Simulation summary

Pca2_1 ZrO2 (011) slab in vacuum (8 cation layers), polar along c, added NH2⁻/H⁺ ion pairs at 1 per 38 Å² cell, anion on the positive face and cation on the negative by r2SCAN+rVV10 (remark: not checked against measurements) => (d_1,2 − d_bulk)/d_bulk for cation planes numbered from the +P face -22.9 %, (d_2,3 − d_bulk)/d_bulk for cation planes numbered from the +P face 11.4 %, (d_3,4 − d_bulk)/d_bulk for cation planes numbered from the +P face -3.4 %, (d_4,5 − d_bulk)/d_bulk for cation planes numbered from the +P face 2.7 %, (d_5,6 − d_bulk)/d_bulk for cation planes numbered from the +P face -2.5 %, (d_6,7 − d_bulk)/d_bulk for cation planes numbered from the +P face 4.9 %
Pca2_1 Hf0.5Zr0.5O2 (111) slab in vacuum (5 cation layers), polar axis c, Hf and Zr in alternate planes, with 1 × (O replaced by N on the positive face and O replaced by F on the negative face) per 45 Å² cell by r2SCAN+rVV10 (remark: not checked against measurements) => (d_1,2 − d_bulk)/d_bulk for cation planes numbered from the +P face -1.0 %, (d_2,3 − d_bulk)/d_bulk for cation planes numbered from the +P face 0.1 %, (d_3,4 − d_bulk)/d_bulk for cation planes numbered from the +P face 0.2 %, (d_4,5 − d_bulk)/d_bulk for cation planes numbered from the +P face -0.4 %
a free-standing (101) film of 4 cation layers cut from polar orthorhombic (Pca21) HfO2, polar axis c, with 3 H2O taken up on each face and 1 × (H⁺ taken off on the positive face and H⁺ added on the negative face) per 36 Å² cell by r2SCAN+rVV10 (remark: not checked against measurements) => (d_1,2 − d_bulk)/d_bulk for cation planes numbered from the +P face -7.4 %, (d_2,3 − d_bulk)/d_bulk for cation planes numbered from the +P face 3.4 %, (d_3,4 − d_bulk)/d_bulk for cation planes numbered from the +P face -1.6 %